Calculated properties

Calculations on 1,3-diisopropylimidazol-2-ylidene adsorbed on SiOCH model surface of methylated a-SiO2 (2.8 Si-CH3/nm², 1.4 OH/nm²) (cell footprint 1.45 nm²) with transition-state theory on r²SCAN+rVV10 (remark: not checked against measurements; one patch of a glass that a learned potential made; the slab may have a lower form) yield an Arrhenius activation energy for molecular desorption (250 °C) of 0.80 eV, a log10 of the pre-exponential for desorption of the adsorbed molecule without reaction, in s⁻¹, at 250 °C of 18.6, a log10 k_des (k_des in s⁻¹) for desorption of the intact molecule at 150 °C of 9.1, a log10 k_des (k_des in s⁻¹) for desorption of the intact molecule at 250 °C of 10.9, a log10 k_des (k_des in s⁻¹) for desorption of the intact molecule at 350 °C of 12.1 and a log10 k_des (k_des in s⁻¹) for desorption of the intact molecule at 450 °C of 13.0.
Calculations on bis(ethylbenzene)molybdenum adsorbed on a full inhibitor layer of bis(dimethylamino)dimethylsilane (bound by SiMe2(NMe2)2 + H* → SiC4H12N* + C2H7N; 1.8 per nm²), less one molecule per cell, on amorphous Al2O3 surface with an OH density of 7.2 nm⁻² (cell footprint 1.11 nm²) with transition-state theory on optB88-vdW//r²SCAN+rVV10 (remark: not checked against measurements; crowded by its periodic images; one patch of a glass that a learned potential made; the slab has a lower form; with estimated vibrations) yield an Arrhenius activation energy for molecular desorption (250 °C) of 1.51 eV, a log10 k_des (k_des in s⁻¹) for desorption of the intact molecule at 150 °C of 0.5, a log10 k_des (k_des in s⁻¹) for desorption of the intact molecule at 250 °C of 3.9 and a log10 k_des (k_des in s⁻¹) for desorption of the intact molecule at 350 °C of 6.2.